DFT results

BaCa4Se5 in C2/m by r2SCAN+rVV10 → electron density of states mass 0.74 m_e, effective density of conduction states at 300 K 1.6e+19 per cm³, distance to the next conduction band 1.11 eV, hole mass 0.80 m_e, hole density of states mass 1.2 m_e, effective density of valence states at 300 K 3.5e+19 per cm³
CuAg₂NaCl₆ in P1 by DFT-r2SCAN → electron density of states mass 4.2 m_e, effective density of conduction states at 300 K 2.2e+20 per cm³, distance to the next conduction band of its spin 0.41 eV, hole mass 2.7 m_e, hole density of states mass 4.8 m_e, effective density of valence states at 300 K 2.6e+20 per cm³
PrNdN2 in R-3m by DFT-r2SCAN → electron density of states mass 0.36 m_e, effective density of conduction states at 300 K 5.3e+18 per cm³, distance to the next conduction band 4.89 eV, hole mass 0.42 m_e, hole density of states mass 1.3 m_e, effective density of valence states at 300 K 3.6e+19 per cm³
ZnPdTeO6 in P-31c by DFT-r2SCAN → electron density of states mass 4.4 m_e, effective density of conduction states at 300 K 2.3e+20 per cm³, distance to the next conduction band 0.15 eV, hole mass 3.4 m_e, hole density of states mass 12 m_e, effective density of valence states at 300 K 1e+21 per cm³
RbCuSb2Se4·H2O in Pnma by DFT-r2SCAN → electron density of states mass 0.26 m_e, effective density of conduction states at 300 K 3.3e+18 per cm³, distance to the next conduction band 0.27 eV, hole mass 1.1 m_e, hole density of states mass 1.5 m_e, effective density of valence states at 300 K 4.5e+19 per cm³
RhBaH₃ in C222₁ by DFT-r2SCAN → electron density of states mass 1.0 m_e, effective density of conduction states at 300 K 2.6e+19 per cm³, distance to the next conduction band 0.38 eV, hole mass 0.86 m_e, hole density of states mass 3.0 m_e, effective density of valence states at 300 K 1.3e+20 per cm³
OsYH₅ in Cmcm by DFT-r2SCAN → electron density of states mass 2.7 m_e, effective density of conduction states at 300 K 1.1e+20 per cm³, distance to the next conduction band 0.51 eV, hole mass 1.4 m_e, hole density of states mass 7.1 m_e, effective density of valence states at 300 K 4.7e+20 per cm³
HfBiSbO₆ in P3̄1c by DFT-r2SCAN → electron density of states mass 0.49 m_e, effective density of conduction states at 300 K 8.6e+18 per cm³, distance to the next conduction band 0.83 eV, hole mass 0.63 m_e, hole density of states mass 0.61 m_e, effective density of valence states at 300 K 1.2e+19 per cm³
SrCu(OH)₄·H₂O in P2/c by DFT-r2SCAN → electron density of states mass 10 m_e, effective density of conduction states at 300 K 8e+20 per cm³, distance to the next conduction band of its spin 0.00 eV, hole density of states mass 20 m_e, effective density of valence states at 300 K 2.2e+21 per cm³, distance to the next valence band of its spin 0.00 eV
YCrGeO5 in Pbam by r2SCAN+U → electron density of states mass 1.5 m_e, effective density of conduction states at 300 K 4.5e+19 per cm³, distance to the next conduction band of its spin 0.02 eV, hole mass 10 m_e, hole density of states mass 11 m_e, effective density of valence states at 300 K 8.7e+20 per cm³
TlLiS₂ in I4̄2d by DFT-r2SCAN → electron density of states mass 0.31 m_e, effective density of conduction states at 300 K 4.3e+18 per cm³, distance to the next conduction band 1.33 eV, hole mass 1.1 m_e, hole density of states mass 2.1 m_e, effective density of valence states at 300 K 7.5e+19 per cm³
IrLi₃H₄ in Cmcm by DFT-r2SCAN → electron density of states mass 0.56 m_e, effective density of conduction states at 300 K 1.1e+19 per cm³, distance to the next conduction band 0.35 eV, hole mass 0.28 m_e, hole density of states mass 6.8 m_e, effective density of valence states at 300 K 4.5e+20 per cm³
LuCoH3 in Cmcm by DFT-r2SCAN → electron density of states mass 1.0 m_e, effective density of conduction states at 300 K 2.6e+19 per cm³, distance to the next conduction band of its spin 0.00 eV, hole mass 1.9 m_e, hole density of states mass 3.2 m_e, effective density of valence states at 300 K 1.4e+20 per cm³
Na3ScCr2Te6 in C2/m by r2SCAN+rVV10 → electron density of states mass 6.6 m_e, effective density of conduction states at 300 K 4.3e+20 per cm³, distance to the next conduction band of its spin 0.00 eV, hole mass 0.61 m_e, hole density of states mass 1.4 m_e, effective density of valence states at 300 K 4e+19 per cm³
Be₆SrON₄ in C2/c by DFT-r2SCAN → electron density of states mass 0.98 m_e, effective density of conduction states at 300 K 2.4e+19 per cm³, distance to the next conduction band 0.00 eV, hole mass 1.2 m_e, hole density of states mass 2.7 m_e, effective density of valence states at 300 K 1.1e+20 per cm³
K2RaF4 in I41/amd by DFT-r2SCAN → electron density of states mass 0.52 m_e, effective density of conduction states at 300 K 9.5e+18 per cm³, distance to the next conduction band 1.87 eV, hole mass 2.4 m_e, hole density of states mass 12 m_e, effective density of valence states at 300 K 9.9e+20 per cm³
YLiSiO₄ in P2₁/c by DFT-r2SCAN → electron density of states mass 0.63 m_e, effective density of conduction states at 300 K 1.2e+19 per cm³, distance to the next conduction band 0.48 eV, hole mass 2.9 m_e, hole density of states mass 3.0 m_e, effective density of valence states at 300 K 1.3e+20 per cm³
LiMnAsO₇C in P2₁ by r2SCAN+U → electron density of states mass 5.2 m_e, effective density of conduction states at 300 K 3e+20 per cm³, distance to the next conduction band of its spin 0.30 eV, hole mass 9.2 m_e, hole density of states mass 13 m_e, effective density of valence states at 300 K 1.2e+21 per cm³
CrFrBr₃ in C2/m by r2SCAN+U+rVV10 → electron density of states mass 3.3 m_e, effective density of conduction states at 300 K 1.5e+20 per cm³, distance to the next conduction band of its spin 2.19 eV, distance to the conduction bottom of the other spin 0.12 eV, hole mass 5.2 m_e, hole density of states mass 7.1 m_e
PuCe₃O₈ in R3̄m by DFT-r2SCAN → electron density of states mass 16 m_e, effective density of conduction states at 300 K 1.6e+21 per cm³, distance to the next conduction band of its spin 0.00 eV, hole mass 21 m_e, hole density of states mass 8.7 m_e, effective density of valence states at 300 K 6.4e+20 per cm³
Ba₄N₂HCl in R3̄m by r2SCAN+rVV10 → electron density of states mass 1.6 m_e, effective density of conduction states at 300 K 5.3e+19 per cm³, distance to the next conduction band 0.24 eV, hole mass 2.3 m_e, hole density of states mass 5.8 m_e, effective density of valence states at 300 K 3.5e+20 per cm³
K3Cu(CN)4 in R3c by DFT-r2SCAN → electron density of states mass 3.7 m_e, effective density of conduction states at 300 K 1.8e+20 per cm³, distance to the next conduction band 0.13 eV, hole density of states mass 37 m_e, effective density of valence states at 300 K 5.7e+21 per cm³, distance to the next valence band 0.00 eV
Li2HfTiRh2Sn2 in P-4m2 by DFT-r2SCAN → electron density of states mass 2.0 m_e, effective density of conduction states at 300 K 6.9e+19 per cm³, distance to the next conduction band 0.00 eV, hole mass 0.95 m_e, hole density of states mass 5.7 m_e, effective density of valence states at 300 K 3.4e+20 per cm³
NpGd₂N₄ in Pbam by DFT-r2SCAN → electron density of states mass 2.8 m_e, effective density of conduction states at 300 K 1.2e+20 per cm³, distance to the next conduction band of its spin 0.00 eV, hole mass 7.6 m_e, hole density of states mass 8.4 m_e, effective density of valence states at 300 K 6.1e+20 per cm³